Computed values

Formula & Symmetry & Case & Method & Result \\
\hline
Ta$_{3}$Nb$_{4}$Fe & P4/mmm, no. 123 & antiferromagnetic order between adjacent (110) planes & r²SCAN & magnetization M 0.00 Bohr magnetons per atom \\
BaSiOSe$_{2}$ & P2$_{1}$2$_{1}$2$_{1}$, no. 19 & - & r2SCANh & calculated bandgap energy 4.10 eV \\